* GaAlSeS, nanosheet, bilayer, parallel stacking, Se over S: r²SCAN+D3(BJ) binding energy of the two layers 0.167 J/m²
* InGaSe2, nanosheet, bilayer, parallel stacking, Se over Ga: MACE-MPA-0+D3(BJ) (machine-learned potential) binding energy of the two layers 0.283 J/m²
* InSb2Te4, nanosheet, bilayer, parallel stacking, Te over Sb: r²SCAN+D3(BJ) binding energy of the two layers 0.362 J/m²
* PbZnSeTe, nanosheet, bilayer, parallel stacking, Se over Zn: LDA binding energy of the two layers 0.195 J/m²